First-principles data

r²SCAN on HSE06 geometries run on Si2N2O (Cmc21), vacancy of N next to a vacancy of Si, charge 0, spin 1/2, about C1 symmetry, nucleus: N with 2 Si at 1.71 to 1.72 Å, with the most spin finished: ¹⁴N nuclear quadrupole coupling constant = 5.27 MHz, spin density integrated over the atom's Voronoi cell = 0.834 electrons